DFT results

Within HISS, the (11-20) surface of In3GaPSb3 (R3m) (11.1 Å film) (remark: doubtful: it includes the strain energy of another functional's geometry) is found to have a surface energy of 0.48 J/m2. a (110)-oriented Rh3W2Zn surface (P4/mmm) (5.9 Å film) was studied in HSE06 (remark: doubtful: it includes the strain energy of another functional's geometry), where its surface energy equals 2.88 J/m2. Within r2SCAN, a (110)-oriented CoMnRhZn surface (F-43m) (6.1 Å film) (remark: doubtful) is found to have a surface energy of 1.73 J/m2. a (001)-oriented CuRu6Ta5 surface (Immm) (19.7 Å film) was studied in HSE06 (remark: doubtful: it includes the strain energy of another functional's geometry), where its surface energy equals 2.71 J/m2. Within optPBE-vdW, a (100)-oriented Al5HfRh2 surface (I4/mmm) (10.1 Å film) (remark: doubtful: it includes the strain energy of another functional's geometry) is found to have a surface energy of 1.85 J/m2. a (010)-oriented In2Pt2Sr surface (C2/m) (8.8 Å film) was studied in MACE-MPA-0 (machine-learned potential), where its surface energy equals 0.79 J/m2. a (110)-oriented SeTi2 surface (C2/m) (9.8 Å film) was studied in rev-vdW-DF2 (remark: doubtful: it includes the strain energy of another functional's geometry), where its surface energy equals 1.55 J/m2. Within r2SCAN, the (11-20) surface of MnFe3Co3 (R3m) (6.1 Å film) (remark: doubtful) is found to have a surface energy of 2.21 J/m2. a (10-10)-oriented CaMg3 surface (P63/mmc) (11.7 Å film) was studied in PBEsol, where its surface energy equals 0.64 J/m2. Within BEEF-vdW, a (010)-oriented PtSbSe surface (Pmn21) (20.7 Å film) (remark: doubtful: it includes the strain energy of another functional's geometry) is found to have a surface energy of 1.17 J/m2. Within HSE06, a (10-10)-oriented wurtzite CdO surface (12.6 Å film) is found to have a surface energy of 0.79 J/m2. As measured, CdO (Fm-3m) has a mean surface energy of 0.5 J/m² (rough surface enthalpy from heat of dissolution of powder, heat of solution calorimetry). a (100)-oriented Ag3Te surface (I4/mmm) (6.4 Å film) was studied in PBEsol, where its surface energy equals 0.67 J/m2. Within r2SCAN, the (110) surface of SrSnO3 (Cmcm) (12.2 Å film) is found to have a surface energy of 1.21 J/m2. Within PET-MAD-S 1.6 (machine-learned potential), a (100)-oriented RuSiTi surface (Pnma) (9.0 Å film) is found to have a surface energy of 2.74 J/m2. Within LDA, a (100)-oriented BC2LaY surface (I4mm) (11.2 Å film) (remark: doubtful: it includes the strain energy of another functional's geometry) is found to have a surface energy of 1.57 J/m2. The (100) surface of Sc5GeTe4 (I4/m) (18.2 Å film) was studied in PET-OMat-S (machine-learned potential), where its surface energy equals 0.65 J/m2. a (110)-oriented FeMn3Ni2 surface (P4/mmm) (4.0 Å film) was studied in HSE06 (remark: doubtful: it includes the strain energy of another functional's geometry), where its surface energy equals 1.46 J/m2. a (110)-oriented RhTi3Zn2 surface (P4mm) (4.4 Å film) was studied in PBEsol, where its surface energy equals 1.85 J/m2. Within r2SCAN, a (010)-oriented AlGa3InSb5 surface (Cm) (4.4 Å film) is found to have a surface energy of 0.45 J/m2. Within SevenNet-0 (machine-learned potential), a (10-10)-oriented AsHfPd surface (P-62m) (17.2 Å film) is found to have a surface energy of 1.05 J/m2. Within LDA, a (100)-oriented Hg2MgSSe2 surface (Cmc21) (12.7 Å film) (remark: doubtful: it includes the strain energy of another functional's geometry) is found to have a surface energy of 0.28 J/m2. Within HSE12s, a (11-20)-oriented RhY2Zn6 surface (P-3m1) (11.1 Å film) (remark: doubtful: it includes the strain energy of another functional's geometry) is found to have a surface energy of 1.18 J/m2. Within r2SCAN, a (010)-oriented CoGe4NiRu2 surface (Cm) (3.7 Å film) is found to have a surface energy of 1.52 J/m2. a (010)-oriented AuInSe3Sn surface (Cmcm) (13.9 Å film) was studied in GAM (remark: doubtful: it includes the strain energy of another functional's geometry), where its surface energy equals 0.08 J/m2. a (010)-oriented ordered Mg0.5Zn1.5Rh surface (P21/m) (6.0 Å film) was studied in AM05 (remark: doubtful: it includes the strain energy of another functional's geometry), where its surface energy equals 1.92 J/m2. Within PBEsol, a (110)-oriented Al2InNi3 surface (P4/mmm) (8.3 Å film) is found to have a surface energy of 1.51 J/m2. Within r2SCAN, a (110)-oriented Cl6HgK2Mn surface (P-1) (14.4 Å film) (remark: not the ground state) is found to have a surface energy of 0.09 J/m2. Within rev-vdW-DF2, the (010) surface of YRh2Bi2 (Pmmn) (9.5 Å film) (remark: doubtful: it includes the strain energy of another functional's geometry) is found to have a surface energy of 0.91 J/m2. The (100) surface of YRh2Zn2 (P4/mbm) (7.2 Å film) was studied in rev-vdW-DF2 (remark: doubtful: it includes the strain energy of another functional's geometry), where its surface energy equals 1.89 J/m2. Within HSE06, a (100)-oriented CoTa5 surface (C2/m) (19.2 Å film) (remark: doubtful: it includes the strain energy of another functional's geometry) is found to have a surface energy of 3.19 J/m2. a (100)-oriented double perovskite CuO6Sr2W surface (8.0 Å film) was studied in LDA (remark: doubtful: it includes the strain energy of another functional's geometry), where its surface energy equals 1.36 J/m2. Within PET-OMat-S (machine-learned potential), a (110)-oriented Cl6KV surface (F-43m) (10.2 Å film) is found to have a surface energy of 0.02 J/m2.